When the HgMgS (Hg fraction 0.625)/CdMgS (Cd fraction 0.875) interface, pseudomorphic on InP(001) is calculated with HSE06 + SOC, the electron barrier from the first layer into the second is 0.484 eV, the hole barrier from the first layer into the second is 0.300 eV, the calculated first layer's gap is 1.524 eV and the calculated second layer's gap is 2.309 eV.
When the SiGe (Ge fraction 0.125)/SiGe (Ge fraction 0.4375) interface, pseudomorphic on Si$_{0.75}$Ge$_{0.25}$(001) is calculated with HSE06 + SOC, the electron barrier from the first layer into the second is 0.208 eV, the hole barrier from the first layer into the second is -0.269 eV, the calculated first layer's gap is 0.997 eV and the calculated second layer's gap is 0.936 eV.
We ran a dielectric-dependent hybrid + SOC on CaZrO3/Ba0.5Sr0.5TiO3 on CaZrO3(001) (remark: this method failed a lab check: barrier for electrons) and found that its electron barrier from the first layer into the second is -2.138 eV.
When the CdSTe (Te fraction 0.9375)/HgCdTe (Hg fraction 0.375) interface, pseudomorphic on CdTe(110) is calculated with HSE06 + SOC, the electron barrier from the first layer into the second is -0.339 eV, the hole barrier from the first layer into the second is -0.210 eV, the calculated first layer's gap is 1.151 eV and the calculated second layer's gap is 0.603 eV.
When the MgSSe (Se fraction 0.1875)/AlAsSb (Sb fraction 0.0625) interface, pseudomorphic on AlAs$_{0.9375}$Sb$_{0.0625}$(110) is calculated with HSE06 + SOC (remark: this method failed a lab check: barrier for electrons), the electron barrier from the first layer into the second is -0.108 eV.
When the SiGe (Ge fraction 0.3125)/SiGe (Ge fraction 0.5) interface, pseudomorphic on Si$_{0.5}$Ge$_{0.5}$(001) is calculated with HSE06 + SOC, the electron barrier from the first layer into the second is 0.187 eV, the hole barrier from the first layer into the second is -0.111 eV, the calculated first layer's gap is 0.893 eV and the calculated second layer's gap is 0.968 eV.
We ran HSE06 + SOC on the Zn$_{0.6875}$Mg$_{0.3125}$Se$_{0.625}$Te$_{0.375}$/MgSe interface, pseudomorphic on InP(110) and found that its electron barrier from the first layer into the second is 0.244 eV, its hole barrier from the first layer into the second is 1.178 eV, its calculated first layer's gap is 2.111 eV and its calculated second layer's gap is 3.533 eV.
We ran HSE06 + SOC on InP/In0.4375Ga0.5625As0.75P0.25 on InP(110) and found that its electron barrier from the first layer into the second is -0.238 eV, its hole barrier from the first layer into the second is -0.407 eV, its calculated first layer's gap is 1.384 eV and its calculated second layer's gap is 0.739 eV.
We ran HSE06 + SOC on the AlGaN (Al fraction 0.1875)/InAlN (In fraction 0.125) interface, pseudomorphic on Al$_{0.1875}$Ga$_{0.8125}$N(0001) and found that its electron barrier from the first layer into the second is 0.436 eV, its calculated first layer's gap is 3.603 eV and its calculated second layer's gap is 4.377 eV.
We ran HSE06 + SOC on the InGaAs (In fraction 0.3125)/InGaAs (In fraction 0.5625) interface, pseudomorphic on InP(001) and found that its electron barrier from the first layer into the second is -0.046 eV, its hole barrier from the first layer into the second is 0.058 eV, its calculated first layer's gap is 0.589 eV and its calculated second layer's gap is 0.601 eV.
We ran HSE06 + SOC on the AlAsP (P fraction 0.6875)/GaP interface, pseudomorphic on AlAs$_{0.3125}$P$_{0.6875}$(001) and found that its electron barrier from the first layer into the second is 0.340 eV, its hole barrier from the first layer into the second is -0.471 eV, its calculated first layer's gap is 2.094 eV and its calculated second layer's gap is 1.963 eV.
When the Si/GeSn (Sn fraction 0.09375) interface, pseudomorphic on Si$_{0.5}$Ge$_{0.5}$(001) is calculated with HSE06 + SOC, the electron barrier from the first layer into the second is 0.590 eV, the hole barrier from the first layer into the second is -0.997 eV, the calculated first layer's gap is 0.793 eV and the calculated second layer's gap is 0.385 eV.
When the InAlAs (In fraction 0.875)/GaAsSb (Sb fraction 0.8125) interface, pseudomorphic on InAs(001) is calculated with HSE06 + SOC, the electron barrier from the first layer into the second is 0.496 eV, the hole barrier from the first layer into the second is -0.561 eV, the calculated first layer's gap is 0.487 eV and the calculated second layer's gap is 0.422 eV.
We ran HSE06 + SOC on the MgSSe (Se fraction 0.0625)/CdMgS (Cd fraction 0.1875) interface, pseudomorphic on GaAs(001) and found that its electron barrier from the first layer into the second is -0.375 eV, its hole barrier from the first layer into the second is -0.084 eV, its calculated first layer's gap is 4.348 eV and its calculated second layer's gap is 3.889 eV.
We ran a dielectric-dependent hybrid + SOC on β-Al0.75In0.25GaO3/β-Al0.5Ga1.5O3 on β-Al0.75In0.25GaO3(001) and found that its electron barrier from the first layer into the second is -0.054 eV, its calculated first layer's gap is 5.496 eV and its calculated second layer's gap is 5.388 eV.
We ran HSE06 + SOC on the GaPSb (Sb fraction 0.375)/In$_{0.1875}$Ga$_{0.8125}$As$_{0.4375}$P$_{0.5625}$ interface, pseudomorphic on In$_{0.4375}$Al$_{0.5625}$P(001) and found that its electron barrier from the first layer into the second is -0.226 eV, its hole barrier from the first layer into the second is 0.492 eV, its calculated first layer's gap is 1.385 eV and its calculated second layer's gap is 1.650 eV.
When SrHf0.5Ge0.5O3/SrSnO3 on SrHf0.5Ge0.5O3(001) is calculated with a dielectric-dependent hybrid + SOC (remark: this method failed a lab check: barrier for electrons), the electron barrier from the first layer into the second is -2.941 eV.
We ran HSE06 + SOC on In0.75Ga0.25As0.375Sb0.625/Al0.9375Ga0.0625Sb on GaSb(110) and found that its electron barrier from the first layer into the second is 0.925 eV, its hole barrier from the first layer into the second is 0.348 eV and its calculated second layer's gap is 1.399 eV.
We ran a dielectric-dependent hybrid + SOC on the LaYO$_3$/BiIn$_{0.5}$Y$_{0.5}$O$_3$ interface, pseudomorphic on BiIn$_{0.5}$Y$_{0.5}$O$_3$(001) (remark: this method failed a lab check: barrier for electrons) and found that its electron barrier from the first layer into the second is -2.515 eV.
We ran HSE06 + SOC on GaAs0.5P0.5/Al0.1875Ga0.8125As0.0625P0.9375 on GaP0.9375Sb0.0625(001) and found that its electron barrier from the first layer into the second is -0.155 eV, its hole barrier from the first layer into the second is 0.412 eV, its calculated first layer's gap is 1.901 eV and its calculated second layer's gap is 2.157 eV.
We ran HSE06 + SOC on the Zn$_{0.6875}$Cd$_{0.3125}$S$_{0.625}$Te$_{0.375}$/Hg$_{0.125}$Zn$_{0.8125}$Cd$_{0.0625}$S$_{0.9375}$Te$_{0.0625}$ interface, pseudomorphic on ZnSe(001) and found that its electron barrier from the first layer into the second is -0.093 eV, its hole barrier from the first layer into the second is 0.745 eV, its calculated first layer's gap is 1.533 eV and its calculated second layer's gap is 2.186 eV.
We ran HSE06 + SOC on Al0.9375Ga0.0625As0.5Sb0.5/GaSb on GaSb(110) and found that its electron barrier from the first layer into the second is -0.178 eV, its hole barrier from the first layer into the second is -0.581 eV, its calculated first layer's gap is 1.352 eV and its calculated second layer's gap is 0.593 eV.
We ran a dielectric-dependent hybrid + SOC on PbSnO3/AgTaO3 on PrScO3(001) (remark: this method failed a lab check: barrier for electrons) and found that its electron barrier from the first layer into the second is 0.208 eV.
When the AlGaAs (Al fraction 0.5625)/InGaP (In fraction 0.6875) interface, pseudomorphic on GaAs(001) is calculated with HSE06 + SOC, the electron barrier from the first layer into the second is -0.381 eV, the hole barrier from the first layer into the second is 0.095 eV, the calculated first layer's gap is 1.956 eV and the calculated second layer's gap is 1.670 eV.